Cu2HgSnTe4 in I-42m, +3% biaxial strain in the (100) plane, other dimensions held / DFT (r2SCAN) / mean distance to the closest neighbouring atom 2.697 Å / shortest Cu–neighbor distance in the first coordination shell 2.635 Å / longest Cu–neighbour distance in the first coordination sphere 2.638 Å
C<sub>4</sub>H<sub>6</sub> in C2/m, -2.25% equibiaxial strain in (001), other strain components zero / r2SCAN+D3(BJ) / mean distance to the closest neighbouring atom 1.115 Å / shortest H–neighbor distance in the first coordination shell 1.091 Å / longest H–neighbour distance in the first coordination sphere 1.093 Å
CuCd2ScTe4 in I-42m, on the lattice of CuCd2GaTe4 / hybrid DFT (HSE06) / mean distance to the closest neighbouring atom 2.656 Å / avg. NN distance at the Sc site (4 neighbors) 2.768 Å
TiCo<sub>2</sub>Sn in P4/mmm, +1% equibiaxial strain in (001), other strain components zero / DFT (r2SCAN) / mean distance to the closest neighbouring atom 2.634 Å / shortest Ti–neighbor distance in the first coordination shell 2.602 Å / longest Ti–neighbour distance in the first coordination sphere 2.602 Å
Nb<sub>7</sub>Si in I4/mmm, lattice fixed to that of V<sub>7</sub>Si / DFT (r2SCAN) / mean distance to the closest neighbouring atom 2.564 Å / mean radius of the first coordination shell around the niobium site 2.695 Å
CaAl<sub>2</sub>As<sub>2</sub> in R-3m, under +1.8% shear between [1-100] and [11-20] / hybrid DFT (HSE06) / mean distance to the closest neighbouring atom 2.602 Å / shortest Ca–neighbor distance in the first coordination shell 2.988 Å / longest Ca–neighbour distance in the first coordination sphere 3.023 Å
PbSrTi<sub>2</sub>O<sub>6</sub> in P4/mmm, lattice fixed to that of BaSrTi<sub>2</sub>O<sub>6</sub> / DFT (r2SCAN) / mean distance to the closest neighbouring atom 2.137 Å / avg. NN distance at the Pb site (12 neighbors) 2.814 Å
Ti4CrN5 in R-3m, on the lattice of Hf4CrN5 / DFT (r2SCAN) / mean distance to the closest neighbouring atom 2.210 Å / avg. NN distance at the Ti site (6 neighbors) 2.226 Å